Calculated properties

r2SCAN+rVV10//rev-vdW-DF2 predicts that RuCl₂(CO)₃ on O-precovered Ru(0001) (10.1 O/nm²) (supercell area of 1.59 nm²) (remark: the same calculation in rev-vdW-DF2 missed its lab check on clean surfaces) has an adsorption energy, with more negative values meaning stronger binding of -3.16 eV. r2SCAN+rVV10//rev-vdW-DF2 predicts that AlCl₃ adsorbed on the Al/Sc-terminated (111) surface of Al₃Sc at an acetylacetonate precoverage of 2.5 nm⁻² (2.03 nm² cell, acac: acetylacetonate) (remark: the same calculation in rev-vdW-DF2 missed its lab check on clean surfaces; the layer rearranges into a higher form than its reference, and a lower one may exist) has an adsorption energy, with more negative values meaning stronger binding of -1.89 eV. optB88-vdW//rev-vdW-DF2 gives Ir(MeCp)(cod) adsorbed on Ir(111) precovered with 7.4 O per nm² (1.61 nm² cell, cod: 1,5-cyclooctadiene) (remark: the same calculation in rev-vdW-DF2 missed its lab check on clean surfaces; includes a transfer of charge that depends on the cell, and is probably overstated) an adsorption energy, with more negative values meaning stronger binding of -1.52 eV. rev-vdW-DF2 gives H2 adsorbed on Rh(111) precovered with 7.9 NH per nm² (1.01 nm² cell) (remark: this method missed its lab check on clean surfaces) an adsorption energy, with more negative values meaning stronger binding of -0.11 eV.